With PBE, we obtain for rock-salt PbTe (1 1 0) (film thickness 4.6 Å) an ionization energy of 4.76 eV. In experiments on PbTe (Fm-3m), the ionisation energy is 5 eV (sum of gap and electron affinity).

With PBEsol, we obtain for a sheet of In2TeS an ionization energy of 5.74 eV.

With PBE, we obtain for the (11-20) surface of MgGeN2 in R-3m (5.9 Å film) an ionization energy of 4.49 eV.

With PBE, we obtain for Na₄H₃F (1 1 0) in #123 (film thickness 4.7 Å) an ionization energy of 4.29 eV.

Calculations on the (11-20) surface of In5P3AsSb in R3m (8.7 Å film) with PBE yield an ionization energy of 4.97 eV.

Calculations on a neutral Cl vacancy in a sheet of CdCl2 (36-atom cell) with PBEsol (remark: doubtful) yield an ionization energy of 5.26 eV.

With LDA, we obtain for the (11-20) surface of Li3Sb in P63/mmc (6.8 Å film) an ionization energy of 4.39 eV. In experiments on Li3Sb (α, Na3As type, P63/mmc), the ionisation energy is 3.9 eV (photoemissive threshold).

With LDA, we obtain for a sheet of Sb₂Te₃ in #166 (2-layer slab) an ionization energy of 4.94 eV.